First-principles data

Within HSE06, hexagonal YNbN2 (No. 194) is found to have a theoretical smallest direct gap of 0.758 eV.
Within HSE06, orthorhombic BeZn2Te3(100) surface (No. 44) (slab thickness = 10.4 Å) is found to have a theoretical smallest direct gap of 2.907 eV.
trigonal SrMg2P2(11-20) surface (No. 164) (slab thickness = 10.7 Å) was studied in HSE06, where its theoretical smallest direct gap equals 2.141 eV.
monoclinic K2Na2ThO4(001) surface (No. 12) (slab thickness = 7.1 Å) was studied in r2SCAN+D3(BJ)-ATM, where its theoretical smallest direct gap equals 2.017 eV.